r²SCAN gives WCr2Ni9 [No. 123] a partial DOS of W 5d states at EF per eV and W atom of 0.99, a partial DOS of Cr 3d states at EF per eV and Cr atom of 1.29 and a partial DOS of Ni 3d states at EF per eV and Ni atom of 0.62.

r²SCAN predicts that Sr2Ag17 [No. 166] has a partial DOS of Sr 4d states at EF per eV and Sr atom of 0.36 and a partial DOS of Ag 4d states at EF per eV and Ag atom of 0.032.

r²SCAN predicts that RhZn2Al6 [No. 189] has a partial DOS of Rh 4d states at EF per eV and Rh atom of 0.35, a partial DOS of Zn 3d states at EF per eV and Zn atom of 0.012 and a partial DOS of Al 3p states at EF per eV and Al atom of 0.25.

r2SCAN+rVV10 predicts that AgAuTe2S2 [P2/c] has a partial DOS of Ag 4d states at EF per eV and Ag atom of 0.017, a partial DOS of Au 5d states at EF per eV and Au atom of 0.019, a partial DOS of Te 5s states at EF per eV and Te atom of 0.001, a partial DOS of Te 5p states at EF per eV and Te atom of 0.048 and a partial DOS of S 3p states at EF per eV and S atom of 0.035.

r²SCAN gives Mn2AlB2 [No. 127] a partial DOS of Mn 3d states at EF per eV and Mn atom of 0.35, a partial DOS of Al 3p states at EF per eV and Al atom of 0.018 and a partial DOS of B 2p states at EF per eV and B atom of 0.024.

r²SCAN predicts that Er4Ir7Ge6 [No. 229] has a partial DOS of Er 5d states at EF per eV and Er atom of 0.34, a partial DOS of Ir 5d states at EF per eV and Ir atom of 0.35, a partial DOS of Ge 4s states at EF per eV and Ge atom of 0.008 and a partial DOS of Ge 4p states at EF per eV and Ge atom of 0.11.

r²SCAN gives NiAu3Sn6 [No. 14] a partial DOS of Ni 3d states at EF per eV and Ni atom of 0.43, a partial DOS of Au 5d states at EF per eV and Au atom of 0.091, a partial DOS of Sn 5s states at EF per eV and Sn atom of 0.083 and a partial DOS of Sn 5p states at EF per eV and Sn atom of 0.39.

r²SCAN predicts that NiRh2Ir2 [No. 71] has a partial DOS of Ni 3d states at EF per eV and Ni atom of 1.11, a partial DOS of Rh 4d states at EF per eV and Rh atom of 1.05 and a partial DOS of Ir 5d states at EF per eV and Ir atom of 1.14.

r2SCAN+rVV10 predicts that Ce2Pb3Bi3 [Pmmm] has a partial DOS of Ce 5d states at EF per eV and Ce atom of 0.45, a partial DOS of Ce 4f states at EF per eV and Ce atom of 0.89, a partial DOS of Pb 6s states at EF per eV and Pb atom of 0.066, a partial DOS of Pb 6p states at EF per eV and Pb atom of 0.48, a partial DOS of Bi 6s states at EF per eV and Bi atom of 0.042 and a partial DOS of Bi 6p states at EF per eV and Bi atom of 0.40.

r²SCAN gives Sr2Au4Al3Ge [P-4m2] a partial DOS of Sr 4d states at EF per eV and Sr atom of 0.44, a partial DOS of Au 5d states at EF per eV and Au atom of 0.087, a partial DOS of Al 3p states at EF per eV and Al atom of 0.49, a partial DOS of Ge 4s states at EF per eV and Ge atom of 0.051 and a partial DOS of Ge 4p states at EF per eV and Ge atom of 0.27.

r2SCAN+rVV10 predicts that AgSn2Sb3 [No. 9] has a partial DOS of Ag 4d states at EF per eV and Ag atom of 0.018, a partial DOS of Sn 5s states at EF per eV and Sn atom of 0.015, a partial DOS of Sn 5p states at EF per eV and Sn atom of 0.019, a partial DOS of Sb 5s states at EF per eV and Sb atom of 0.006 and a partial DOS of Sb 5p states at EF per eV and Sb atom of 0.067.

r²SCAN predicts that Ca2Pt3Al4Si [No. 115] has a partial DOS of Ca 3d states at EF per eV and Ca atom of 0.39, a partial DOS of Pt 5d states at EF per eV and Pt atom of 0.22, a partial DOS of Al 3p states at EF per eV and Al atom of 0.43 and a partial DOS of Si 3p states at EF per eV and Si atom of 0.23.